formula & symmetry & system & theory & theoretical band gap [eV] \\
\hline
ZrTi$_7$N$_4$ & Amm2, #38 & +1.6% uniaxial strain parallel to [100] & r2SCAN & 0.0 \\